Simulation summary

r2SCAN+rVV10 predicts that 2H-WS₂:C (P63/mmc, [C] = 7.7×10²⁰ cm⁻³, 2.08% of S sites) (bulk layered host, neutral dopants in periodic supercell geometry, lattice parameters held at undoped r2SCAN+rVV10 values, site sym. 3m) (remark: not checked against measurements) has an average first-shell distance around carbon of 2.026 Å, an off-site displacement of the carbon atom of 0.64 Å and a mean nearest-neighbour distance at the substitution site in the pristine host of 2.409 Å.
DFT-r2SCAN predicts that InN (P63mc) with C on 2.78% of the In sites (8.9×10²⁰ cm⁻³) (periodic array of neutral dopants, at the undoped r2SCAN lattice, site symmetry m) (remark: not checked against measurements) has an average first-shell distance around carbon of 1.830 Å, a min. NN distance of C of 1.409 Å, a max. C NN distance of 3.082 Å, an off-site displacement of the carbon atom of 0.69 Å, a mean nearest-neighbour distance at the substitution site in the pristine host of 2.163 Å and an average relative lattice constant change expected on relaxing the supercell of -0.344 %.
DFT-r2SCAN gives GaSb (F-43m) with C on 6.25% of the Sb sites (1.1×10²¹ cm⁻³) (periodic array of neutral dopants, at the undoped r2SCAN+rVV10 lattice, site symmetry -43m) (remark: not checked against measurements) an average first-shell distance around carbon of 2.078 Å, an off-site displacement of the carbon atom of 0.00 Å and a mean nearest-neighbour distance at the substitution site in the pristine host of 2.643 Å.